Simulation summary

Formula & Symmetry & Case & Functional & Result \\
\hline
intermetallic PdAu6Sn & I4/mmm & lattice parameters set to PdAu6Ga values & r²SCAN & average nearest-neighbor distance 2.827 Å; avg. NN distance at the Sn site (12 neighbors) 2.882 Å \\
Sn4SiGe3 & R3m & +1.5% uniaxial strain along [0001], other dimensions held & r²SCAN & average nearest-neighbor distance 2.606 Å; minimum distance from Si to its nearest neighbors 2.585 Å; distance from Si to its farthest first-shell neighbor 2.634 Å \\
Pb2Zn3STe4 & R3m & on the lattice of Cd2Zn3STe4 & r²SCAN & average nearest-neighbor distance 2.577 Å; avg. NN distance at the Pb site (4 neighbors) 2.981 Å \\
ordered PbSe0.5S0.5 & P4/mmm & (001) plane strained biaxially by +1.5%, remaining dimensions unchanged & r²SCAN & average nearest-neighbor distance 3.039 Å; minimum distance from S to its nearest neighbors 3.039 Å; distance from S to its farthest first-shell neighbor 3.087 Å \\
W2ReSSe5 & Cm & (001) plane strained biaxially by +3%, remaining dimensions unchanged & r2SCAN+D3(BJ) & average nearest-neighbor distance 2.474 Å; minimum distance from Re to its nearest neighbors 2.379 Å; distance from Re to its farthest first-shell neighbor 2.550 Å \\
ordered InP0.4Sb0.6 & Imm2 & lattice parameters set to In5As2Sb3 values & r²SCAN & average nearest-neighbor distance 2.685 Å; avg. NN distance at the P site (4 neighbors) 2.636 Å \\
intermetallic Nb6Cr5Ni & Immm & lattice parameters set to Nb6Mo5Ni values & r²SCAN & average nearest-neighbor distance 2.739 Å; average first-shell bond length around the Cr site 2.863 Å \\
BaGa2B2O7 & Cmcm & (001) plane strained biaxially by -4.5%, remaining dimensions unchanged & HSE & average nearest-neighbor distance 1.608 Å; minimum distance from Ba to its nearest neighbors 2.581 Å; distance from Ba to its farthest first-shell neighbor 2.628 Å \\
HgBiAsSe & R3m & on the lattice of HgInAsSe & r²SCAN & average nearest-neighbor distance 2.596 Å; avg. NN distance at the Bi site (4 neighbors) 2.770 Å \\
NbTe4 (niobium telluride) & P4/mcc & under uniaxial strain of +2.25% in the [001] direction, other dimensions fixed & r²SCAN & average nearest-neighbor distance 2.912 Å; minimum distance from Te to its nearest neighbors 2.912 Å; distance from Te to its farthest first-shell neighbor 2.981 Å \\
GeTi4S7Se3 & P3m1 & lattice parameters set to GeSn4S7Se3 values & r2SCAN+rVV10 & average nearest-neighbor distance 2.505 Å; avg. NN distance at the Ti site (6 neighbors) 2.512 Å \\
CaAg2SnSe4 (calcium silver tin selenide) & I-42m & lattice parameters set to CaAg2SnS4 values & HSE & average nearest-neighbor distance 2.521 Å; avg. NN distance at the Se site (4 neighbors) 2.573 Å \\
intermetallic MgZrHg & P4/nmm & lattice parameters set to MgZrZn values & r²SCAN & average nearest-neighbor distance 2.902 Å; avg. NN distance at the Hg site (12 neighbors) 3.001 Å \\
MgCl2 (magnesium chloride) & - & two-dimensional crystal, -0.5% in-plane biaxial strain & HSE & average nearest-neighbor distance 2.498 Å; thickness d from the bottommost to the topmost atom 2.733 Å; minimum distance from Cl to its nearest neighbors 2.498 Å; distance from Cl to its farthest first-shell neighbor 2.498 Å \\
SrLu2HfO6 (strontium lutetium hafnium oxide) & R-3 & lattice parameters set to SrLa2HfO6 values & HSE & average nearest-neighbor distance 2.187 Å; avg. NN distance at the Lu site (6 neighbors) 2.307 Å \\
intermetallic CrCoNi2 & C222 & lattice parameters set to CrRhNi2 values & GGA-PBEsol & average nearest-neighbor distance 2.519 Å; avg. NN distance at the Co site (12 neighbors) 2.534 Å \\